Computed values

Formula, Symmetry, Case, Theory, Frequency ω at which the normalized cumulative κL reaches 50% [cm^-1], Frequency ω at which the normalized cumulative κL reaches 90% [cm^-1]
vanadia, Cc, at 300 K, r²SCAN, 57, 278